Calculated properties

vdW-DF3-opt2 predicts that a (010)-oriented surface of HgZn2Te3 (Imm2) (film thickness 19.7 Å) has a surface energy of 0.4 J/m2.

PET-OMat-S (machine-learned potential) predicts that a (010)-oriented surface of ordered Sn0.25Ge0.75Se0.75Te0.25 (Cm) (film thickness 4.1 Å) has a surface energy of 0.2 J/m2.

vdW-DF2 predicts that the (110) surface of CrMnAl2 (P4mm) (8.2 Å film) (remark: doubtful: it includes the strain energy of another functional's geometry) has a surface energy of 1.4 J/m2.

DFT-PBEsol gives a (010)-oriented surface of MnSnSb2O8 (Cmmm) (film thickness 10.2 Å) (remark: not the ground state) a surface energy of 0.6 J/m2.

DFT (LDA) predicts that a (110)-oriented surface of Ta3Cr (P4/mmm) (film thickness 6.7 Å) (remark: doubtful: it includes the strain energy of another functional's geometry) has a surface energy of 3.1 J/m2.

MACE-MPA-0 (machine-learned potential) predicts that a (0001)-oriented surface of Au2AgZn4 (R-3m) (film thickness 13.8 Å) has a surface energy of 0.7 J/m2.

vdW-DF-cx gives a (110)-oriented surface of Pd8Zn2Sb (C2/m) (film thickness 11.6 Å) (remark: doubtful: it includes the strain energy of another functional's geometry) a surface energy of 1.9 J/m2.

PET-MAD-S 1.6 (machine-learned potential) gives a (010)-oriented surface of BaScCuSe3 (P21/m) (film thickness 8.0 Å) a surface energy of 0.6 J/m2.

HSE12+SOC predicts that a (0001)-oriented surface of Rh3Al4 (R-3m) (film thickness 13.4 Å) (remark: doubtful: it includes the strain energy of another functional's geometry) has a surface energy of 1.6 J/m2.

DFT-r2SCAN predicts that a (010)-oriented surface of Ag2CdSiSSe3 (Cm) (film thickness 8.2 Å) has a surface energy of 0.4 J/m2.

rMS-RPBEl gives the (11-20) surface of C40 VSi2 (P6422) (7.6 Å film) (remark: doubtful: it includes the strain energy of another functional's geometry) a surface energy of 2.3 J/m2.

DFT-HSE06 predicts that a (100)-oriented surface of RaPo3 (P4/mbm) (film thickness 12.3 Å) has a surface energy of 0.2 J/m2.

DFT-r2SCAN gives the (10-10) surface of Ba2CuZn (P63/mmc) (11.5 Å film) a surface energy of 0.6 J/m2.

PET-OMat-S (machine-learned potential) predicts that the (100) surface of Hg3Zn2Te5 (Imm2) (8.9 Å film) has a surface energy of 0.1 J/m2.

DFT-PBEsol predicts that a (100)-oriented surface of IrAu2Zn5 (I4/mmm) (film thickness 8.0 Å) (remark: doubtful: the cells may differ in a second way, such as a distortion that only some of them made, so their differences needn't come from the stated change) has a surface energy of 1.3 J/m2.

DFT-r2SCAN gives a (11-20)-oriented surface of CsZnAs (P-6m2) (film thickness 8.4 Å) a surface energy of 0.3 J/m2.

HSE12 gives the (100) surface of Sr2Ca2Bi2S (I4/mmm) (10.3 Å film) (remark: doubtful: it includes the strain energy of another functional's geometry) a surface energy of 0.5 J/m2.

DFT (LDA) gives the (11-20) surface of BaCaS2 (P63/mmc) (4.2 Å film) (remark: doubtful: it includes the strain energy of another functional's geometry) a surface energy of 0.7 J/m2.

DFT-HSE06 predicts that a (101)-oriented surface of MgZrN2 (I41/amd) (film thickness 16.0 Å) has a surface energy of 1.6 J/m2.

DFT-PBEsol predicts that a (10-10)-oriented surface of Sc2AuAl3 (P63/mmc) (film thickness 9.3 Å) has a surface energy of 1.4 J/m2.

optB86b-vdW gives the (100) surface of CaMgGe (Pnma) (18.5 Å film) (remark: doubtful: it includes the strain energy of another functional's geometry) a surface energy of 1.0 J/m2.

DFT-r2SCAN predicts that a (010)-oriented surface of VPd11 (Cmmm) (film thickness 17.4 Å) has a surface energy of 1.7 J/m2.

optB88-vdW predicts that a (010)-oriented surface of Pb2CdS2Se (P1) (film thickness 4.2 Å) (remark: doubtful: it includes the strain energy of another functional's geometry) has a surface energy of 0.4 J/m2.

DFT-r2SCAN gives a (010)-oriented surface of Y3CoTe (P21/m) (film thickness 7.8 Å) (remark: doubtful: it includes the strain energy of another functional's geometry) a surface energy of 1.0 J/m2.

DFT-r2SCAN gives a (110)-oriented surface of ordered CoGa0.75Al0.25 (P4/mmm) (film thickness 4.0 Å) (remark: doubtful) a surface energy of 1.6 J/m2.

DFT-PBEsol gives a (100)-oriented surface of AgCd2AlO4 (I-42m) (film thickness 12.6 Å) a surface energy of 1.2 J/m2.

DFT-r2SCAN gives the (111) surface of Y6In2N (Fm-3m) (11.1 Å film) a surface energy of 1.1 J/m2.

DFT-HSE06 gives the (100) surface of LaPtPdGa2 (P4/nmm) (8.6 Å film) (remark: doubtful: it includes the strain energy of another functional's geometry) a surface energy of 1.2 J/m2.

HSE12s gives a (100)-oriented surface of HfMoN2 (Pnma) (film thickness 5.4 Å) (remark: doubtful: it includes the strain energy of another functional's geometry) a surface energy of 3.0 J/m2.

PET-OMat-S (machine-learned potential) gives a (110)-oriented surface of Y4NbN5 (I4) (film thickness 10.6 Å) a surface energy of 1.4 J/m2.

SevenNet-0 (machine-learned potential) predicts that the (101) surface of LaAu2Ag2 (I4/mmm) (11.5 Å film) has a surface energy of 0.8 J/m2.

DFT-r2SCAN gives the (100) surface of LaSc2Rh9 (C2/m) (12.6 Å film) (remark: doubtful: it includes the strain energy of another functional's geometry) a surface energy of 1.9 J/m2.